formula & space group & system & theory & work function [eV] \\
\hline
NbTi$_4$C$_4$ & I4/m, #87 & (101) slab, top layer Ti, then C and Ti & r²SCAN & 3.18 \\
Ga$_4$RhNi$_3$Y$_2$ & P-4m2, #115 & (001) slab, top layer Y, then Ga & r²SCAN & 2.72 \\
CoFeP & Pnma, #62 & (001) slab, top layer Fe, then P & r²SCAN & 4.48 \\
Tm2Cu2In & P4/mbm & (110) surface, ending in half a plane of In over Tm & r²SCAN & 3.94 \\
Al$_5$Mo & P321, #150 & (0001) slab, top layer 3 Al, then MoAl$_2$, 3 Al and Al & r²SCAN & 4.28 \\
χ-Co$_3$W & - & (0001) slab, top layer Co3W, then Co3W & r²SCAN & 5.04 \\
RuLa$_5$Te$_2$ & Pbam, #55 & (100) slab, top layer La, then La and Te & r2SCAN+rVV10 & 2.74 \\
Pd$_7$Fe & I4/mmm, #139 & (001) slab, top layer 2 Pd, then 2 Pd and FePd & r²SCAN & 5.10 \\
Ba2Ru3O9 & I23 & (100) surface, ending in half a plane of Ba over half a plane of O, half a plane of O, half a plane of Ba and RuO3 & r²SCAN & 3.02 \\
In$_2$Pt$_2$PdZr$_3$Mg & Amm2, #38 & (011) slab, top layer half a plane of In, then ZrPdIn & r²SCAN & 4.22 \\
Fe$_5$Si & P-3m1, #164 & (0001) slab, top layer half a plane of Si, then Fe & r²SCAN & 4.58 \\
MnW$_2$B$_2$ & P4/mbm, #127 & (100) slab, top layer half a plane of Mn, then B & r²SCAN & 4.33 \\